DFT results

monoclinic tricalcium divanadate (#14) (temperature: 300) was studied in HSE, where its lattice thermal conductivity (LTC) along the highest-LTC direction, HSE06-BTE, 300 K equals 2.36 W/mK, its Tr(κL)/3 of the isotope-pure crystal at room temperature from the phonon Boltzmann equation with HSE06 equals 1.95 W/mK, its relative contribution of four-phonon processes to the scattering of heat-carrying modes at room temperature, from the Boltzmann transport equation with HSE06 equals 22.9 %, its Λ50 at room temperature (phonon BTE, HSE06) equals 9.2 nm, its lattice thermal conductivity along the a axis at room temperature from the Boltzmann transport equation with HSE06 equals 1.92 W/mK and its bb component of the lattice thermal conductivity tensor at room temperature (BTE with HSE06 force constants) equals 1.59 W/mK. In the lab, Ca3V2O8 (R3c) shows a thermal conductivity of 0.014 W/(cm K) (single crystal).
tetragonal CuBe2BS4 (#111) (temperature: 300) was studied in HSE, where its lattice thermal conductivity (LTC) along the highest-LTC direction, HSE06-BTE, 300 K equals 21.20 W/mK, its Tr(κL)/3 of the isotope-pure crystal at room temperature from the phonon Boltzmann equation with HSE06 equals 21.59 W/mK, its relative contribution of four-phonon processes to the scattering of heat-carrying modes at room temperature, from the Boltzmann transport equation with HSE06 equals 6.0 %, its Λ50 at room temperature (phonon BTE, HSE06) equals 148.2 nm, its lattice thermal conductivity along the a axis at room temperature from the Boltzmann transport equation with HSE06 equals 20.73 W/mK and its bb component of the lattice thermal conductivity tensor at room temperature (BTE with HSE06 force constants) equals 20.73 W/mK.
orthorhombic diboron trioxide (#60) (temperature: 300, grain: 1000) was studied in HSE, where its lattice thermal conductivity (LTC) along the highest-LTC direction, HSE06-BTE, 300 K equals 93.80 W/mK, its Tr(κL)/3 of the isotope-pure crystal at room temperature from the phonon Boltzmann equation with HSE06 equals 91.87 W/mK, its relative contribution of four-phonon processes to the scattering of heat-carrying modes at room temperature, from the Boltzmann transport equation with HSE06 equals 4.7 %, its Λ50 at room temperature (phonon BTE, HSE06) equals 193.3 nm, its lattice thermal conductivity along the a axis at room temperature from the Boltzmann transport equation with HSE06 equals 88.89 W/mK and its bb component of the lattice thermal conductivity tensor at room temperature (BTE with HSE06 force constants) equals 86.35 W/mK. As measured, B2O3 (amorphous) has a thermal conductivity of 0.58 W/(m K) (300 K).
Within HSE, rhombohedral RhBO3 (#167) (temperature: 300) is found to have a lattice thermal conductivity (LTC) along the highest-LTC direction, HSE06-BTE, 300 K of 74.43 W/mK, a Tr(κL)/3 of the isotope-pure crystal at room temperature from the phonon Boltzmann equation with HSE06 of 71.56 W/mK, a relative contribution of four-phonon processes to the scattering of heat-carrying modes at room temperature, from the Boltzmann transport equation with HSE06 of 2.6 %, a Λ50 at room temperature (phonon BTE, HSE06) of 161.1 nm, a lattice thermal conductivity along the a axis at room temperature from the Boltzmann transport equation with HSE06 of 74.43 W/mK and a bb component of the lattice thermal conductivity tensor at room temperature (BTE with HSE06 force constants) of 74.43 W/mK.
Within HSE, half-Heusler LaPdBi (temperature: 300) is found to have a lattice thermal conductivity (LTC) along the highest-LTC direction, HSE06-BTE, 300 K of 3.52 W/mK, a Tr(κL)/3 of the isotope-pure crystal at room temperature from the phonon Boltzmann equation with HSE06 of 3.57 W/mK, a relative weight of four-phonon processes in the scattering of heat-conducting phonons at room temperature with the HSE06 hybrid functional of 14 %, a Λ50 at room temperature (phonon BTE, HSE06) of 20.4 nm, a lattice thermal conductivity along the a axis at room temperature from the Boltzmann transport equation with HSE06 of 3.52 W/mK and a bb component of the lattice thermal conductivity tensor at room temperature (BTE with HSE06 force constants) of 3.52 W/mK.
Within HSE, tetragonal MgMnSe2 (#115) (temperature: 300) (remark: without scattering by spins) is found to have a lattice thermal conductivity (LTC) along the highest-LTC direction, HSE06-BTE, 300 K of 15.63 W/mK, a Tr(κL)/3 of the isotope-pure crystal at room temperature from the phonon Boltzmann equation with HSE06 of 15.81 W/mK, a lattice thermal conductivity along the a axis at room temperature from the Boltzmann transport equation with HSE06 of 15.22 W/mK, a bb component of the lattice thermal conductivity tensor at room temperature (BTE with HSE06 force constants) of 15.22 W/mK and a lattice thermal cond. κ_latt ∥ c (T = 300 K, HSE06, Boltzmann eq.) of 15.63 W/mK.
ilmenite-type magnesium metagermanate (temperature: 300, grain: 20) was studied in HSE, where its lattice thermal conductivity (LTC) along the highest-LTC direction, HSE06-BTE, 300 K equals 17.47 W/mK, its Tr(κL)/3 of the isotope-pure crystal at room temperature from the phonon Boltzmann equation with HSE06 equals 16.74 W/mK, its relative contribution of four-phonon processes to the scattering of heat-carrying modes at room temperature, from the Boltzmann transport equation with HSE06 equals 3.1 %, its Λ50 at room temperature (phonon BTE, HSE06) equals 62.8 nm, its lattice thermal conductivity along the a axis at room temperature from the Boltzmann transport equation with HSE06 equals 17.47 W/mK and its bb component of the lattice thermal conductivity tensor at room temperature (BTE with HSE06 force constants) equals 17.47 W/mK.
Within HSE, InAlF6 (P312) (temperature: 300) is found to have a lattice thermal conductivity (LTC) along the highest-LTC direction, HSE06-BTE, 300 K of 13.91 W/mK, a Tr(κL)/3 of the isotope-pure crystal at room temperature from the phonon Boltzmann equation with HSE06 of 10.00 W/mK, a relative contribution of four-phonon processes to the scattering of heat-carrying modes at room temperature, from the Boltzmann transport equation with HSE06 of 10.1 %, a Λ50 at room temperature (phonon BTE, HSE06) of 44.3 nm, a lattice thermal conductivity along the a axis at room temperature from the Boltzmann transport equation with HSE06 of 8.04 W/mK and a bb component of the lattice thermal conductivity tensor at room temperature (BTE with HSE06 force constants) of 8.04 W/mK.
γ-dinickel orthosilicate (temperature: 300) was studied in HSE (remark: without scattering by spins), where its lattice thermal conductivity (LTC) along the highest-LTC direction, HSE06-BTE, 300 K equals 25.83 W/mK, its Tr(κL)/3 of the isotope-pure crystal at room temperature from the phonon Boltzmann equation with HSE06 equals 26.57 W/mK, its lattice thermal conductivity along the a axis at room temperature from the Boltzmann transport equation with HSE06 equals 25.83 W/mK, its bb component of the lattice thermal conductivity tensor at room temperature (BTE with HSE06 force constants) equals 25.83 W/mK and its lattice thermal cond. κ_latt ∥ c (T = 300 K, HSE06, Boltzmann eq.) equals 25.83 W/mK.
Within HSE, cubic magnesium cobaltite (#227) (temperature: 300) is found to have a lattice thermal conductivity (LTC) along the highest-LTC direction, HSE06-BTE, 300 K of 73.20 W/mK, a Tr(κL)/3 of the isotope-pure crystal at room temperature from the phonon Boltzmann equation with HSE06 of 74.11 W/mK, a relative contribution of four-phonon processes to the scattering of heat-carrying modes at room temperature, from the Boltzmann transport equation with HSE06 of 1.8 %, a Λ50 at room temperature (phonon BTE, HSE06) of 239.7 nm, a lattice thermal conductivity along the a axis at room temperature from the Boltzmann transport equation with HSE06 of 73.20 W/mK and a bb component of the lattice thermal conductivity tensor at room temperature (BTE with HSE06 force constants) of 73.20 W/mK.
Within HSE, BN (F-43m) (temperature: 300) is found to have a lattice thermal conductivity (LTC) along the highest-LTC direction, HSE06-BTE, 300 K of 971.39 W/mK, a Tr(κL)/3 of the isotope-pure crystal at room temperature from the phonon Boltzmann equation with HSE06 of 2143.15 W/mK, a relative contribution of four-phonon processes to the scattering of heat-carrying modes at room temperature, from the Boltzmann transport equation with HSE06 of 0.5 %, a Λ50 at room temperature (phonon BTE, HSE06) of 383.5 nm, a lattice thermal conductivity along the a axis at room temperature from the Boltzmann transport equation with HSE06 of 971.39 W/mK and a bb component of the lattice thermal conductivity tensor at room temperature (BTE with HSE06 force constants) of 971.39 W/mK. Experiment gives it a thermal conductivity of 7.4 W/(cm K) (zincblende).
rhombohedral manganese(II) carbodiimide (#166) (temperature: 300) was studied in HSE (remark: without scattering by spins), where its lattice thermal conductivity (LTC) along the highest-LTC direction, HSE06-BTE, 300 K equals 9.86 W/mK, its Tr(κL)/3 of the isotope-pure crystal at room temperature from the phonon Boltzmann equation with HSE06 equals 7.93 W/mK, its lattice thermal conductivity along the a axis at room temperature from the Boltzmann transport equation with HSE06 equals 6.96 W/mK, its bb component of the lattice thermal conductivity tensor at room temperature (BTE with HSE06 force constants) equals 6.96 W/mK and its lattice thermal cond. κ_latt ∥ c (T = 300 K, HSE06, Boltzmann eq.) equals 9.86 W/mK.
ScNiAs (F-43m) (temperature: 300) was studied in HSE, where its lattice thermal conductivity (LTC) along the highest-LTC direction, HSE06-BTE, 300 K equals 17.21 W/mK, its Tr(κL)/3 of the isotope-pure crystal at room temperature from the phonon Boltzmann equation with HSE06 equals 17.86 W/mK, its relative contribution of four-phonon processes to the scattering of heat-carrying modes at room temperature, from the Boltzmann transport equation with HSE06 equals 7.5 %, its Λ50 at room temperature (phonon BTE, HSE06) equals 31.7 nm, its lattice thermal conductivity along the a axis at room temperature from the Boltzmann transport equation with HSE06 equals 17.21 W/mK and its bb component of the lattice thermal conductivity tensor at room temperature (BTE with HSE06 force constants) equals 17.21 W/mK.
Within HSE, tetragonal K2ZnV2O7 (#113) (temperature: 300) is found to have a lattice thermal conductivity (LTC) along the highest-LTC direction, HSE06-BTE, 300 K of 1.14 W/mK, a Tr(κL)/3 of the isotope-pure crystal at room temperature from the phonon Boltzmann equation with HSE06 of 0.96 W/mK, a relative contribution of four-phonon processes to the scattering of heat-carrying modes at room temperature, from the Boltzmann transport equation with HSE06 of 25.5 %, a Λ50 at room temperature (phonon BTE, HSE06) of 9.1 nm, a lattice thermal conductivity along the a axis at room temperature from the Boltzmann transport equation with HSE06 of 1.14 W/mK and a bb component of the lattice thermal conductivity tensor at room temperature (BTE with HSE06 force constants) of 1.14 W/mK.
tetragonal gallium mononitride (#136) (temperature: 300) was studied in HSE, where its lattice thermal conductivity (LTC) along the highest-LTC direction, HSE06-BTE, 300 K equals 188.67 W/mK, its Tr(κL)/3 of the isotope-pure crystal at room temperature from the phonon Boltzmann equation with HSE06 equals 168.52 W/mK, its relative contribution of four-phonon processes to the scattering of heat-carrying modes at room temperature, from the Boltzmann transport equation with HSE06 equals 4.3 %, its Λ50 at room temperature (phonon BTE, HSE06) equals 686.2 nm, its lattice thermal conductivity along the a axis at room temperature from the Boltzmann transport equation with HSE06 equals 140.07 W/mK and its bb component of the lattice thermal conductivity tensor at room temperature (BTE with HSE06 force constants) equals 140.07 W/mK. In experiments on GaN (P63mc), the thermal conductivity is 2 W/(cm K) (single crystal, 1e+18 carriers per cm³, in the basal plane, 298 K, n-type, laser flash).
Within HSE, orthorhombic BeGa2O4 (#62) is found to have a lattice thermal conductivity (LTC) along the highest-LTC direction, HSE06-BTE, 300 K of 13.41 W/mK.